At the PBEsol level, trigonal CdSiBi$_2$ (space group P3m1, trigonal) shows a density of states within about 0.2 eV of the Fermi level of 0.465 states/eV per atom and a mean Fermi velocity of 4.303 10⁵ m/s.